Computed values

| formula | space group | system | experiment | method | remark | result |
|---|---|---|---|---|---|---|
| Hf2Si2PI | P4mm | neutral I vacancy defect, supercell size: 24 atoms | - | GGA-PBE | - | mean density of states in a window of roughly ±0.4 eV centred on EF 0.364 states/eV per atom |
| HfZrN2 | P-6m2 | - | - | GGA-PBEsol | - | single-crystal elastic constant C33 563.3 GPa; single-crystal elastic constant C44 130.6 GPa; Voigt-Reuss-Hill Poisson ratio ν_VRH 0.248 |
| Mg6SiGe2 | Immm | - | - | GGA-PBE | - | incompressibility 52 GPa |
| Na6PbO5 | I4mm | (1 0 0)-oriented surface, 7.8-Å-thick slab | - | optB88-vdW | - | calculated smallest direct gap 0.171 eV |
| HgP4 | P21/c | neutral Hg vacancy, 40-atom cell, P-rich | - | GGA-PBEsol | - | formation energy E_f 1.35 eV |
| InAlO3 | C2/m | (1 0 0)-oriented surface, 6.3-Å-thick slab | - | PBE+D3(BJ) | doubtful: it includes the strain energy of another functional's geometry | specific surface energy 0.63 J m⁻² |
| rock-salt AgCl | Fm-3m | (001) surface, 10.9 Å film | AgCl (Fm-3m): ionisation energy = 6 eV (photoemission threshold) | WC | - | ionization potential 5.46 eV |
| ordered Ta0.5Nb0.5N | P-6m2 | neutral interstitial B atom, supercell size: 36 atoms | - | GGA-PBEsol | doubtful | mean density of states in a window of roughly ±0.4 eV centred on EF 0.198 states/eV per atom |
| 2H-Si0.5Ge0.5 | - | (11-20)-oriented surface, film thickness: 11.9 Å, termination: H | - | GGA-PBEsol | doubtful: it includes the strain energy of another functional's geometry | E_surf with the bulk solid and H2 molecules as reference states 0.231 J m⁻² |
| GaAl2InO6 | Cm | - | - | PBE+D3(BJ) | - | calculated band gap 2.18 eV |
| YSc2N3 | P-3m1 | Ge substituting for N (next to 3 Sc and 3 Y), 1 in 12 | - | TPSS | doubtful: it includes the strain energy of another functional's geometry | energy of substitution 6.25 eV |
| GeSi3C3Sn | P3m1 | - | - | GGA-PBE | without LO-TO splitting | highest-frequency Γ mode without LO–TO splitting 782 1/cm |
| ordered In0.5Al0.5Sb | R3m | (11-20)-oriented surface, 4.5-Å-thick slab | - | GGA-PBE | - | calculated smallest direct gap 1.407 eV |
| HfZrN | Cmmm | - | - | GGA-PBE | - | mean density of states in a window of roughly ±0.2 eV centred on EF 0.462 states/eV per atom |
| L10 NiZn | P4/mmm | (110) surface, 3.8 Å film | - | GGA-PBE | - | specific surface energy 1.49 J m⁻² |
| Sc2Nb2AlGa3Sb4 | Cm | - | - | GGA-PBE | doubtful: it includes the strain energy of another functional's geometry | energy relative to the composition-weighted average of ScNbGa2Sb2 and ScNbAl2Sb2 in their Amm2 forms 17.69 meV atom⁻¹ |